According to r2SCAN, Sc2Ru5B4 (space group Pbam) has a number of 3d electrons per scandium atom in filled states of 1.8, a Sc 3d-band center vs. EF (occupied states) of -3.12 eV, a number of 4d electrons per ruthenium atom in filled states of 7.2, a Ru 4d-band center vs. EF (occupied states) of -3.49 eV, a number of 2p electrons per boron atom in filled states of 2.4 and a B 2p-band center vs. EF (occupied states) of -4.83 eV.
According to r2SCAN, CaYAu₂ (space group P4/mmm) has a resistivity–mean free path product along the worst axis of 10.9 ×10⁻¹⁶ Ω m².